Computed values

| Crystal | Space group | Method | Electronic density of states near the Fermi level (within about 0.4 eV) [states/eV per atom] |
|---|---|---|---|
| InGa₆N₄As₃ | R3m | optPBE-vdW | 0.107 |